Computed values

Ge2O3 [R-3] | HSE06 | calculated smallest direct gap 4.497 eV